First-principles data

| formula | symmetry | system | method | remark | result |
|---|---|---|---|---|---|
| GaNi2Ti | No. 123 | Ni(Ti)[0], periodic cell with 32 atoms | HSE12s | - | near-Fermi-level density of states (DOS, window half-width ≈ 0.4 eV) 0.442 states/eV per atom |
| NiPdFe2 | No. 139 | - | r2SCAN | - | near-Fermi-level density of states (DOS, window half-width ≈ 0.2 eV) 0.598 states/eV per atom; average Fermi velocity 4.982 10⁵ m/s; DOS spin polarization near E_F -55.92 %; G_Hill 67.91 GPa; Young's modulus E in the Hill approximation 181.4 GPa; single-crystal elastic constant C11 219.9 GPa |
| InLiI4O12 | No. 2 | nanosheet, 1 monolayer | HSE06+D3 | - | cleaving energy 0.5 J/m² |
| Sn3CaSe4 | No. 65 | Sn(Se)[0] (next to 1 Ca and 5 Sn), supercell size: 32 atoms, reference: pure elements | r2SCAN | - | energy of formation 2.5 eV |
| Ti2Zr2HfN5(0 0 1) | No. 71 | 15.6 Å thick film | SCAN+rVV10 | - | vacuum work function 3.4 eV |
| ZnHg4Cd3Te8 | No. 6 | V(Cd)[0] (site 2 of 3), periodic cell with 32 atoms | r2SCAN | - | average displacement of first-nearest-neighbor atoms away from the defect site -0.211 Å; maximum change in position of a host atom 0.443 Å |
| Pd2Ge3 | No. 62 | - | r2SCAN | - | enthalpy of formation -0.3 eV per atom |
| GaAl4P2As3 | I-4m2 | - | PBEsol | without LO-TO splitting | highest phonon wavenumber at q = 0 (without LO–TO splitting) 428 1/cm |
| EuCa3Ge2As4 | No. 8 | - | MACE-MPA-0 (machine-learned potential) | - | G_Hill 21.79 GPa; Young's modulus E in the Hill approximation 56.52 GPa; highest Γ-point phonon frequency of the simulation cell 207.1 1/cm; ΔH_mix relative to Ca2GeAs2 (Cmc21) and Eu2GeAs2 (Cmc21) -0.472 meV atom⁻¹; Poisson's ratio (Hill) 0.297; longitudinal sound velocity v_l (polycrystalline) 3.978 km s⁻¹ |
| GaAuSe2 | No. 9 | V(Ga)[0], supercell size: 32 atoms, reference: pure elements | r2SCAN | doubtful: it includes the strain energy of another functional's geometry | energy of formation 3.5 eV |
| SnIn2Ni6Sb | No. 25 | V(In)[0] (site 1 of 2), supercell size: 30 atoms, reference: pure elements | PBEsol | - | energy of formation 3.1 eV |
| In3La9N2 | No. 164 | O(N), 1/4 substitution | LDA | doubtful: it includes the strain energy of another functional's geometry | substitution energy -2.6 eV |
| BeCsF3 | No. 19 | - | PBEsol | - | θ_D from elastic constants 181.6 K |
| MgScS2 | R-3m | - | r2SCAN | - | average volume per atom 18 Å3/atom |
| NaBi3O4Br2 | Amm2 | (110) surface, 5.9 Å film | r2SCAN+D4 | - | E_vac − E_CBM 2.5 eV |
| Ti6CuGa2 | P-62m | - | r2SCAN+SOC | - | calculated E_gap 0.0 eV |
| Ag2Si4BiAs5 | P1 | - | PBEsol | - | enthalpy of formation 0.1 eV per atom |
| Zr3O | - | thin film exposing the (11-20) face, ~11 Å thick, outermost Zr replaced by Hf | HSE06 | - | vacuum work function 3.4 eV |
| BiSnSc4N2 | No. 187 | C(N), 1/8 substitution | PBEsol | - | near-Fermi-level density of states (DOS, window half-width ≈ 0.4 eV) 0.416 states/eV per atom |
| WSeTe | C2/m | sheet, 2 layers | HLE17 | - | vacuum work function 5.8 eV |
| WCaO4 | No. 88 | Sb(W), dopant: Sb, 12.5% | LDA | - | calculated widest DOS gap near the Fermi level E_F 3.866 eV; calculated E_gap (HOMO-LUMO) 0.000 eV |
| Ag2Mg4Ca(0 0 1) | No. 136 | 6.8 Å thick film | HSE06 | doubtful: the k-mesh, or the interpolation on it, may be too coarse | vacuum work function 3.4 eV |
| Zn4CdSeTe4 | No. 8 | - | r2SCAN | - | cell parameter a 7.501 Å; b lattice parameter 21.54 Å; lattice parameter c 4.325 Å |
| TiZrN | No. 12 | V(Zr)[0], supercell size: 36 atoms, reference: pure elements | r2SCAN | - | energy of formation 3.7 eV |